DFT results

When intermetallic ScAu4 (I4/m) is calculated with hybrid DFT (HSE06), the density of electronic states g(E) within roughly 0.2 eV on either side of the Fermi level is 0.230 states/eV per atom.